DFT results

## ordered PtSe0.75S1.25, sheet
PBE results
remark: doubtful: the cell and its end members may not have kept one structure
enthalpy of mixing from the two-dimensional end members PtS2 and PtSe2 of the same structure type: 4.454 meV per atom

## CdCl2-type CdBr2 [R-3m], neutral Br interstitial, 36-atom cell
r²SCAN+D3(BJ) results
net spin magnetization integrated over the cell: 1 Bohr magnetons
max. atomic spin moment m_s: 0.385 Bohr magnetons